First-principles data

According to DFT-r2SCAN, cubic strontium stannate (under 10 GPa) (remark: doubtful) has an orientationally averaged effective hole mass (harmonic average) of 0.991 m_0.